Calculated properties

crystal; space group; method; minimum Ti–Ir interatomic distance [Å]
Ti5Ir3; P4/mmm; DFT (r2SCAN); 2.67